{"formula": "GaPdSr", "sg": "P-62m, hexagonal", "xc": "DFT (LDA)", "density of states within about 0.4 eV of the Fermi energy [states/eV per atom]": 0.521}
{"formula": "Ga2Cu3Y", "sg": "P6/mmm, hexagonal", "xc": "DFT (r2SCAN)", "density of states within about 0.4 eV of the Fermi energy [states/eV per atom]": 0.427}
{"formula": "Al5Mo", "sg": "P6_322, hexagonal", "case": "copper substituting for molybdenum, 1 of 8 replaced", "xc": "DFT-PBEsol", "density of states within about 0.4 eV of the Fermi energy [states/eV per atom]": 0.243}
{"formula": "In2Pd9Y", "sg": "P4/mmm, tetragonal", "case": "neutral yttrium-on-indium antisite, 24 atoms/cell", "xc": "r2SCAN+SOC", "density of states within about 0.4 eV of the Fermi energy [states/eV per atom]": 0.577}
{"formula": "Ni2MgSbO6", "sg": "R3, rhombohedral", "case": "cadmium substituting for nickel (site 2 of 2), 1 of 8 replaced", "xc": "DFT-PBEsol", "density of states within about 0.4 eV of the Fermi energy [states/eV per atom]": 0.268, "spin polarization near the Fermi level [%]": 55.28, "total spin magnetic moment of the cell [μB]": 9.998, "largest on-site spin moment [μB]": 1.273}
{"formula": "Sn7Ge3Si4", "sg": "P1, triclinic", "xc": "DFT-PBEsol", "density of states within about 0.4 eV of the Fermi energy [states/eV per atom]": 0.200}
{"formula": "In7Sc3", "sg": "P-1, triclinic", "xc": "DFT-PBEsol", "density of states within about 0.4 eV of the Fermi energy [states/eV per atom]": 0.527}
{"formula": "Mo12NbTa", "sg": "R-3, rhombohedral", "xc": "optB88-vdW", "density of states within about 0.4 eV of the Fermi energy [states/eV per atom]": 0.589}
{"formula": "Nb5Ba2O9", "sg": "P4/mmm, tetragonal", "xc": "HSE12", "density of states within about 0.4 eV of the Fermi energy [states/eV per atom]": 0.107}
{"formula": "ZnPtSc", "sg": "Cmcm, orthorhombic", "case": "neutral zinc vacancy, 36 atoms/cell", "xc": "HISS", "density of states within about 0.4 eV of the Fermi energy [states/eV per atom]": 0.384}
{"formula": "NiPdK2H6", "sg": "P-3m1, trigonal", "case": "neutral nickel self-interstitial, 30 atoms/cell", "xc": "SG4", "density of states within about 0.4 eV of the Fermi energy [states/eV per atom]": 0.129}
{"formula": "Cu4Zn8Sn", "sg": "C2/m", "case": "Hg substituting for Zn (14-fold site), 1 in 16", "xc": "SCAN+rVV10", "density of states within about 0.4 eV of the Fermi energy [states/eV per atom]": 0.277}